Simulation summary

Al(N,N'-dimethylacetamidinate)Cl2 on Al-terminated NiAl(100), Me-amd: N,N'-dimethylacetamidinate; rev-vdW-DF2 (remark: this method missed its lab check on binding energies); harmonic free energy of adsorption at 10 Pa (200 °C) -1.79 eV; harmonic free energy of adsorption at 10 Pa (300 °C) -1.43 eV; harmonic free energy of adsorption at 10 Pa (400 °C) -1.07 eV
Pt(111) with adsorbed cyclo-C(CO)CHCHCHCH; r2SCAN+rVV10//rev-vdW-DF2 (remark: the same calculation in rev-vdW-DF2 missed its lab check on binding energies); harmonic free energy of adsorption at 10 Pa (200 °C) -2.28 eV; harmonic free energy of adsorption at 10 Pa (300 °C) -1.97 eV; harmonic free energy of adsorption at 10 Pa (400 °C) -1.66 eV
AlH2(N(CH3)2) adsorbed on Al/Cu-terminated θ-CuAl2(101); r2SCAN+rVV10//rev-vdW-DF2 (remark: the same calculation in rev-vdW-DF2 missed its lab check on binding energies); harmonic free energy of adsorption at 10 Pa (200 °C) -1.01 eV; harmonic free energy of adsorption at 10 Pa (300 °C) -0.74 eV; harmonic free energy of adsorption at 10 Pa (400 °C) -0.46 eV
CH3NC(CH3)NCH2 adsorbed on Al-terminated Ni2Al3(10-11); rev-vdW-DF2 (remark: this method missed its lab check on binding energies); harmonic free energy of adsorption at 10 Pa (200 °C) -2.53 eV; harmonic free energy of adsorption at 10 Pa (300 °C) -2.22 eV; harmonic free energy of adsorption at 10 Pa (400 °C) -1.91 eV
Al(acac)(CH3)2 adsorbed on Rh(100), acac: acetylacetonate; r2SCAN+rVV10//rev-vdW-DF2 (remark: the same calculation in rev-vdW-DF2 missed its lab check on binding energies); harmonic free energy of adsorption at 10 Pa (200 °C) -1.43 eV; harmonic free energy of adsorption at 10 Pa (300 °C) -1.09 eV; harmonic free energy of adsorption at 10 Pa (400 °C) -0.76 eV
Al(CH3CH(CH2)CH3)2(CH3) adsorbed on Al-terminated D023-ZrAl3(110); r2SCAN+rVV10//rev-vdW-DF2 (remark: the same calculation in rev-vdW-DF2 missed its lab check on binding energies; some starts fell apart, so it may be short-lived); harmonic free energy of adsorption at 10 Pa (200 °C) -0.07 eV; harmonic free energy of adsorption at 10 Pa (300 °C) 0.25 eV; harmonic free energy of adsorption at 10 Pa (400 °C) 0.57 eV
HCHO adsorbed on Al/Cu-terminated η2-CuAl(001) (axes b < c < a); optB88-vdW//rev-vdW-DF2 (remark: the same calculation in rev-vdW-DF2 missed its lab check on binding energies); harmonic free energy of adsorption at 10 Pa (200 °C) -1.04 eV; harmonic free energy of adsorption at 10 Pa (300 °C) -0.78 eV; harmonic free energy of adsorption at 10 Pa (400 °C) -0.53 eV
TiCl3 adsorbate on the Si/Ti-terminated Ti5Si3(0001) facet; RPBE//rev-vdW-DF2 (remark: the same calculation in rev-vdW-DF2 missed its lab check on binding energies; the program warned about an electronic state); harmonic free energy of adsorption at 10 Pa (200 °C) -1.53 eV; harmonic free energy of adsorption at 10 Pa (300 °C) -1.25 eV; harmonic free energy of adsorption at 10 Pa (400 °C) -0.98 eV
CH3Cl adsorbate on the Al/Ru-terminated RuAl(110) facet; r2SCAN+rVV10//rev-vdW-DF2 (remark: the same calculation in rev-vdW-DF2 missed its lab check on binding energies; the slab's lower magnetic state isn't used); harmonic free energy of adsorption at 10 Pa (200 °C) 0.30 eV; harmonic free energy of adsorption at 10 Pa (300 °C) 0.52 eV; harmonic free energy of adsorption at 10 Pa (400 °C) 0.73 eV